amorphous Si₃N₄ with surface densities of 4.3 NH₂ and 4.3 NH per nm², bis(2,4-dimethylpentadienyl)ruthenium adsorbed, 1.16 nm² cell; r2SCAN+rVV10 (remark: one patch of a glass that a learned potential made; the slab has a lower form); nearest-neighbour distance from the molecule's C to surface H 2.33 angstrom; q_Bader of the adsorbed molecule 0.01 e